First-principles data

YWB4 (P6/mmm) by SCAN -> electronic density of states near the Fermi level (within about 0.2 eV) 0.251 states/eV per atom
Sc4Sb2AsTe (Cmmm, no. 65) by DFT (r2SCAN) -> electronic density of states near the Fermi level (within about 0.2 eV) 0.335 states/eV per atom, GH 46.84 GPa, E_VRH 116.2 GPa, isotropic Poisson ratio (VRH) 0.240, isotropic aggregate VP 5.049 km s⁻¹, polycrystalline transverse sound velocity 2.953 km s⁻¹
Zr2NiAl (Pmm2, no. 25) by DFT (r2SCAN) -> electronic density of states near the Fermi level (within about 0.2 eV) 0.910 states/eV per atom, mean magnitude of the group velocity on the Fermi surface 2.127 10⁵ m/s
AlSe (P63/mmc) by DFT (LDA) -> electronic density of states near the Fermi level (within about 0.2 eV) 0.330 states/eV per atom, mean magnitude of the group velocity on the Fermi surface 7.279 10⁵ m/s
PuCl3 (P6_3/m, no. 176), +4.5% isotropic strain within the (0001) plane by hybrid DFT (HSE06) (remark: doubtful) -> electronic density of states near the Fermi level (within about 0.2 eV) 0.692 states/eV per atom, electron spin polarization in an energy window around EF 100 %
Au3CuAg2 (C2/m, no. 12) by HSE12s+SOC -> electronic density of states near the Fermi level (within about 0.2 eV) 0.209 states/eV per atom
RuCuZn (P4/nmm, no. 129) by hybrid DFT (HSE06) -> electronic density of states near the Fermi level (within about 0.2 eV) 0.369 states/eV per atom
SnSi3 (P-6m2, no. 187) by DFT (LDA) -> electronic density of states near the Fermi level (within about 0.2 eV) 0.125 states/eV per atom